DFT results

At the r2SCAN level, tetragonal ThAu2Al2 in P4/nmm ((110) plane strained biaxially by -0.75%) shows a D(E) averaged from about 0.2 eV below to about 0.2 eV above EF of 0.364 states/eV per atom, a strain energy per atom of 1.444 meV/atom and a ⟨σ∥⟩ (tension positive) of -1.487 GPa. At the r²SCAN+rVV10 level, trigonal AlBP2 in P-3m1 shows a D(E) averaged from about 0.2 eV below to about 0.2 eV above EF of 0.270 states/eV per atom. At the r2SCAN level, orthorhombic VW2 in Fmmm ((001) plane strained biaxially by +1.6%) shows a D(E) averaged from about 0.2 eV below to about 0.2 eV above EF of 0.536 states/eV per atom and an average Fermi velocity of 6.256 10⁵ m/s. According to BLYP, Re3B in Cmcm (-1.5% uniaxial strain along [100], other dimensions held) has a D(E) averaged from about 0.2 eV below to about 0.2 eV above EF of 0.531 states/eV per atom. According to PBEsol, HfTaC in R3m has a D(E) averaged from about 0.2 eV below to about 0.2 eV above EF of 0.600 states/eV per atom and an average Fermi velocity of 4.197 10⁵ m/s. According to WC, cubic ScN (uniaxial [110] strain of +2.4%) has a D(E) averaged from about 0.2 eV below to about 0.2 eV above EF of 0.028 states/eV per atom. According to SCAN, orthorhombic Ru3Co in Imm2 has a D(E) averaged from about 0.2 eV below to about 0.2 eV above EF of 0.894 states/eV per atom, an average Fermi velocity of 4.338 10⁵ m/s, a DOS spin polarization near EF of -1.86 % and a largest local spin magnetic moment μ_spin of 1.375 μ_B. At the PBEsol level, B2 MnNi in Pm-3m shows a D(E) averaged from about 0.2 eV below to about 0.2 eV above EF of 0.764 states/eV per atom, an average Fermi velocity of 3.536 10⁵ m/s, a DOS spin polarization near EF of -64.16 %, an isotropic shear modulus μ (Hill approximation) of 50.04 GPa, an isotropic Young's modulus in the Voigt–Reuss–Hill (VRH) scheme of 137.0 GPa and a C11 of 188.9 GPa. At the PBEsol level, white tin (Sn) ((110)-plane biaxial strain: +1%, cell clamped out of plane) shows a D(E) averaged from about 0.2 eV below to about 0.2 eV above EF of 0.485 states/eV per atom, an average Fermi velocity of 12.61 10⁵ m/s, a strain energy per atom of 2.137 meV/atom and a ⟨σ∥⟩ (tension positive) of 1.241 GPa. According to PBE, hexagonal Ag3Cu2In in P-6m2 ((0001) plane strained biaxially by +3%) has a D(E) averaged from about 0.2 eV below to about 0.2 eV above EF of 0.288 states/eV per atom and a ⟨σ∥⟩ (tension positive) of 3.242 GPa. At the LDA+U level, orthorhombic LaCoO2Se in Pmm2 (constrained to the LaCoO2S lattice) shows a D(E) averaged from about 0.2 eV below to about 0.2 eV above EF of 0.410 states/eV per atom. According to LDA, orthorhombic CuSn4 in Ccce (remark: doubtful) has a D(E) averaged from about 0.2 eV below to about 0.2 eV above EF of 0.394 states/eV per atom.